DFT results

1. Mg2CdHgTe4(11-20) [P3m1, trigonal], film 9.2 angstroms in thickness: DFT-PBEsol electron affinity 3.82 eV
2. Sr2ScNbO6(010) [P21/c, monoclinic], film 8.5 angstroms in thickness: DFT (r2SCAN) electron affinity 2.83 eV
3. BaMoO4(100) [P21/m, monoclinic], film 13.8 angstroms in thickness: HISS+SOC electron affinity 1.35 eV
4. K2MnHgCl6 [P-1], (110) surface, 10.8 Å film: DFT (r2SCAN) (remark: not the ground state) electron affinity 4.29 eV
5. In2AlAs3(110) [Cmc21, orthorhombic], film 8.2 angstroms in thickness: optB88-vdW electron affinity 4.09 eV
6. BeAg2I4(101) [I-42m, tetragonal], film 5.6 angstroms in thickness: SCAN+rVV10 electron affinity 2.99 eV
7. ZrTaN3(100) [Pnma, orthorhombic], film 11.4 angstroms in thickness: hybrid DFT (HSE06) electron affinity 4.94 eV
8. HfTi2GeO8 [Immm], (001) surface, 9.8 Å film: r2SCAN+D3(BJ)-ATM electron affinity 5.50 eV
9. RbNa4I5(010) [C2/m, monoclinic], film 6.9 angstroms in thickness: DFT (r2SCAN) electron affinity 1.85 eV
10. Mg2C3 [Pnnm], (001) surface, 7.4 Å film: DFT (LDA) electron affinity 2.92 eV
11. Ga2AlAs3(10-10) [P31m, trigonal], film 18.0 angstroms in thickness: r2SCAN+rVV10 electron affinity 3.85 eV
12. HfSn2S3Se3 [R3, rhombohedral], freestanding sheet, 3 layers thick: DFT (LDA) (remark: doubtful) electron affinity 5.89 eV
13. GeSi2(010) [P21/m, monoclinic], H-passivated thin film, t = 7.8 Å: DFT-PBEsol electron affinity 3.49 eV
14. Rb2LiCrBr6(10-10) [P-3m1, trigonal], film 6.3 angstroms in thickness: DFT (LDA) electron affinity 3.86 eV
15. Ca2NBr(11-20) [R-3m, rhombohedral], film 3.7 angstroms in thickness: HSE06@PBE electron affinity 1.71 eV
16. InGa2AlS6 [C2/c], (001) surface, 9.3 Å film: DFT (LDA) electron affinity 4.92 eV